single layer of SnS-type SnSe, under -2% uniaxial strain along the armchair direction, zigzag lattice constant fixed, relaxed from a polar initial structure by r²SCAN+rVV10 (remark: not checked against measurements) -> shortest Sn-Se bond distance (Sn coordination number 5) 2.69 Å, longest Sn-Se distance for 5-coordinate Sn 3.27 Å